Task: estimate the DFT (r2SCAN) result for CaIrSn₂ (space group Cmcm).
Answer: rms displacement at 298 K (Sn, a) 0.078 Å, rms displacement at 298 K (Sn, b) 0.089 Å and rms displacement at 298 K (Sn, c) 0.075 Å

Q: What does r²SCAN+U give for CaCrTi(PO₄)₃ (space group R3c)?
A: The rms displacement at 298 K (Ca, c) is 0.066 Å, the rms displacement at 298 K (Ca, perpendicular to c) is 0.117 Å, the rms displacement at 298 K (Cr, c) is 0.058 Å, the rms displacement at 298 K (Cr, perpendicular to c) is 0.066 Å, the rms displacement at 298 K (Ti, c) is 0.058 Å and the rms displacement at 298 K (Ti, perpendicular to c) is 0.067 Å.

Q: What does DFT (r2SCAN) give for Ti₄GaC₂ (space group Cmcm)?
A: The rms displacement at 298 K (Ti, a) is 0.059 Å, the rms displacement at 298 K (Ti, b) is 0.059 Å, the rms displacement at 298 K (Ti, c) is 0.060 Å, the rms displacement at 298 K (Ga, a) is 0.069 Å, the rms displacement at 298 K (Ga, b) is 0.066 Å and the rms displacement at 298 K (Ga, c) is 0.069 Å.

Q: What does r²SCAN+U give for LaFeO₃ perovskite (space group Pnma)?
A: The rms displacement at 298 K (La, a) is 0.076 Å, the rms displacement at 298 K (La, b) is 0.071 Å, the rms displacement at 298 K (La, c) is 0.072 Å, the rms displacement at 298 K (Fe, a) is 0.063 Å, the rms displacement at 298 K (Fe, b) is 0.062 Å and the rms displacement at 298 K (Fe, c) is 0.062 Å.

Q: What does DFT (r2SCAN) give for BiGeSbO₆ (space group P312)?
A: The rms displacement at 298 K (Bi, c) is 0.075 Å, the rms displacement at 298 K (Bi, perpendicular to c) is 0.079 Å, the rms displacement at 298 K (Ge, c) is 0.072 Å, the rms displacement at 298 K (Ge, perpendicular to c) is 0.058 Å, the rms displacement at 298 K (Sb, c) is 0.067 Å and the rms displacement at 298 K (Sb, perpendicular to c) is 0.055 Å.

Q: What does DFT (r2SCAN) give for La₂OS₂ (space group P2₁/c)?
A: The rms displacement at 298 K (La, a) is 0.081 Å, the rms displacement at 298 K (La, b) is 0.081 Å, the rms displacement at 298 K (La, c) is 0.080 Å, the rms displacement at 298 K (O, a) is 0.089 Å, the rms displacement at 298 K (O, b) is 0.088 Å and the rms displacement at 298 K (O, c) is 0.092 Å.

Q: What does DFT (r2SCAN) give for Y₂CuInS₄ (space group Cmcm)?
A: The rms displacement at 298 K (In, a) is 0.166 Å, the rms displacement at 298 K (In, b) is 0.156 Å, the rms displacement at 298 K (In, c) is 0.254 Å, the rms displacement at 298 K (S, a) is 0.089 Å, the rms displacement at 298 K (S, b) is 0.100 Å and the rms displacement at 298 K (S, c) is 0.110 Å.

Task: estimate the DFT (r2SCAN) result for AgSi₂BO₆ (space group C2/c).
Answer: rms displacement at 298 K (Ag, a) 0.164 Å, rms displacement at 298 K (Ag, b) 0.158 Å, rms displacement at 298 K (Ag, c) 0.091 Å, rms displacement at 298 K (Si, a) 0.068 Å, rms displacement at 298 K (Si, b) 0.068 Å and rms displacement at 298 K (Si, c) 0.066 Å

Task: estimate the r²SCAN+U result for YVF₇ (space group P2₁/c).
Answer: rms displacement at 298 K (Y, a) 0.074 Å, rms displacement at 298 K (Y, b) 0.072 Å, rms displacement at 298 K (Y, c) 0.075 Å, rms displacement at 298 K (V, a) 0.076 Å, rms displacement at 298 K (V, b) 0.073 Å and rms displacement at 298 K (V, c) 0.071 Å

Q: What does r²SCAN+rVV10 give for AgIn2AsSe2 (space group I-4m2)?
A: The rms displacement at 298 K (Ag, c) is 0.218 Å, the rms displacement at 298 K (Ag, perpendicular to c) is 0.212 Å, the rms displacement at 298 K (In, c) is 0.129 Å, the rms displacement at 298 K (In, perpendicular to c) is 0.120 Å, the rms displacement at 298 K (As, c) is 0.119 Å and the rms displacement at 298 K (As, perpendicular to c) is 0.111 Å.

Task: estimate the DFT (r2SCAN) result for Ba₂Sr(BO₃)₂ (space group C2/m).
Answer: rms displacement at 298 K (B, a) 0.080 Å, rms displacement at 298 K (B, b) 0.084 Å, rms displacement at 298 K (B, c) 0.091 Å, rms displacement at 298 K (O, a) 0.096 Å, rms displacement at 298 K (O, b) 0.096 Å and rms displacement at 298 K (O, c) 0.129 Å

Q: What does DFT (r2SCAN) give for Cu2ZnO4 (space group R3m)?
A: The rms displacement at 298 K (Cu, c) is 0.070 Å, the rms displacement at 298 K (Cu, perpendicular to c) is 0.067 Å, the rms displacement at 298 K (Zn, c) is 0.073 Å, the rms displacement at 298 K (Zn, perpendicular to c) is 0.076 Å, the rms displacement at 298 K (O, c) is 0.079 Å and the rms displacement at 298 K (O, perpendicular to c) is 0.076 Å.

Q: What does r²SCAN+rVV10 give for Sr6Bi3O2 (space group I4/mmm)?
A: The rms displacement at 298 K (Sr, c) is 0.108 Å, the rms displacement at 298 K (Sr, perpendicular to c) is 0.106 Å, the rms displacement at 298 K (Bi, c) is 0.095 Å, the rms displacement at 298 K (Bi, perpendicular to c) is 0.110 Å, the rms displacement at 298 K (O, c) is 0.103 Å and the rms displacement at 298 K (O, perpendicular to c) is 0.101 Å.

Q: What does DFT (r2SCAN) give for ordered Hf₀.₈₇₅Ti₀.₁₂₅O₂ (space group P1̄)?
A: The rms displacement at 298 K (O, a) is 0.068 Å, the rms displacement at 298 K (O, b) is 0.069 Å and the rms displacement at 298 K (O, c) is 0.075 Å.

Q: What does DFT (r2SCAN) give for low cristobalite (SiO₂)?
A: The rms displacement at 298 K (Si, c) is 0.088 Å, the rms displacement at 298 K (Si, perpendicular to c) is 0.087 Å, the rms displacement at 298 K (O, c) is 0.117 Å and the rms displacement at 298 K (O, perpendicular to c) is 0.131 Å.

Q: What does r²SCAN+U give for 6H-perovskite Ba₃NiIr₂O₉?
A: The rms displacement at 298 K (O, c) is 0.098 Å and the rms displacement at 298 K (O, perpendicular to c) is 0.095 Å.

Task: estimate the r²SCAN+rVV10 result for SrAs (space group P6̄2m).
Answer: rms displacement at 298 K (Sr, c) 0.097 Å, rms displacement at 298 K (Sr, perpendicular to c) 0.097 Å, rms displacement at 298 K (As, c) 0.094 Å and rms displacement at 298 K (As, perpendicular to c) 0.101 Å

Q: What does DFT (r2SCAN) give for LaNiSi₂ (space group Cmcm)?
A: The rms displacement at 298 K (Si, a) is 0.089 Å, the rms displacement at 298 K (Si, b) is 0.071 Å and the rms displacement at 298 K (Si, c) is 0.076 Å.

Q: What does DFT (r2SCAN) give for YCuMgSe₃ (space group P2₁/m)?
A: The rms displacement at 298 K (Y, a) is 0.092 Å, the rms displacement at 298 K (Y, b) is 0.080 Å, the rms displacement at 298 K (Y, c) is 0.102 Å, the rms displacement at 298 K (Cu, a) is 0.132 Å, the rms displacement at 298 K (Cu, b) is 0.114 Å and the rms displacement at 298 K (Cu, c) is 0.109 Å.

Q: What does r²SCAN+U give for MgCo₂(PO₄)₂ (space group P2₁/c)?
A: The rms displacement at 298 K (P, a) is 0.067 Å, the rms displacement at 298 K (P, b) is 0.070 Å, the rms displacement at 298 K (P, c) is 0.075 Å, the rms displacement at 298 K (O, a) is 0.094 Å, the rms displacement at 298 K (O, b) is 0.087 Å and the rms displacement at 298 K (O, c) is 0.096 Å.

Q: What does r²SCAN+U give for CaLaFeTiO₆ (space group Pc)?
A: The rms displacement at 298 K (Fe, a) is 0.062 Å, the rms displacement at 298 K (Fe, b) is 0.062 Å, the rms displacement at 298 K (Fe, c) is 0.063 Å, the rms displacement at 298 K (Ti, a) is 0.061 Å, the rms displacement at 298 K (Ti, b) is 0.062 Å and the rms displacement at 298 K (Ti, c) is 0.061 Å.

Task: estimate the r²SCAN+U result for MgFeP₂O₇ (space group P1̄).
Answer: rms displacement at 298 K (P, a) 0.067 Å, rms displacement at 298 K (P, b) 0.074 Å, rms displacement at 298 K (P, c) 0.071 Å, rms displacement at 298 K (O, a) 0.089 Å, rms displacement at 298 K (O, b) 0.094 Å and rms displacement at 298 K (O, c) 0.095 Å

Q: What does DFT (r2SCAN) give for LiCdBO₃ (space group P1̄)?
A: The rms displacement at 298 K (Li, a) is 0.101 Å, the rms displacement at 298 K (Li, b) is 0.098 Å, the rms displacement at 298 K (Li, c) is 0.122 Å, the rms displacement at 298 K (Cd, a) is 0.095 Å, the rms displacement at 298 K (Cd, b) is 0.092 Å and the rms displacement at 298 K (Cd, c) is 0.099 Å.

Q: What does DFT (r2SCAN) give for Ga(SO₄)F (space group C2/c)?
A: The rms displacement at 298 K (Ga, a) is 0.067 Å, the rms displacement at 298 K (Ga, b) is 0.080 Å, the rms displacement at 298 K (Ga, c) is 0.067 Å, the rms displacement at 298 K (S, a) is 0.065 Å, the rms displacement at 298 K (S, b) is 0.069 Å and the rms displacement at 298 K (S, c) is 0.066 Å.